Computed values

Formula; Case; Method; Remark; ⁶⁷Zn C_Q [MHz]
a-GaZnO (Ga:Zn = 1:2); "Zn atom (bonded to 3 O and 1 H; to 5 O without the defect; 1.72 Å from the defect) at an O vacancy holding one H (charge +1; as H on metal; the missing O was bonded to 1 Ga and 3 Zn; nearest metals Zn at 1.7 Å, Zn at 2.3 Å, Zn at 2.5 Å, Zn at 2.6 Å and Ga at 3.3 Å)"; LAK on r2SCAN geometries; "such values missed their lab check; a learned potential made the glass; includes a lasting rearrangement of the glass"; 7.1